Calculated properties

A surface Al atom (bonded to 3 O, and to I of the adsorbate; 0.5 Å above the adsorbate-free surface's top heavy atom) beside reacted HI (split into I (on Al) and H (on O)) on clean α-Al₂O₃(0001) (areal coverage of 0.73 per square nanometer) was studied in PBEsol ΔSCF on r²SCAN+rVV10 geometries (remark: its lab check passed, but had no case like this; its calibration, in a metal, may not carry over; other products may be lower), where its EB(Al 2p3/2) (adsorbate-free surface E_vac = 0, calibrated to one experimental line) equals 78.49 eV.